Calculated properties

Compound, Space group, Functional, Lowest Γ-point phonon frequency excluding acoustic modes (imaginary reported as negative) [cm^-1]
MnCo3Ni12, P4/mmm, MEAM (force field), 82.36